Simulation summary

CH3CH(CH3)O overlayer on C54 TiSi2(131) (mixed Si/Ti termination, a < b < c), supercell area of 1.11 nm² by rev-vdW-DF2 (remark: not checked against measurements; a forced packing, past saturation) -> adlayer formation energy per adsorbate at 6.3 nm⁻², from CH4(g), H2O(g) and H2(g) 1.37 eV
CHC overlayer on Mo(321), supercell area of 1.11 nm² by rev-vdW-DF2 (remark: the surface itself rearranges; a forced packing, past saturation) -> E_f per adsorbate at 12.6 nm⁻² (average, referenced to CH4(g) and H2(g)) 2.81 eV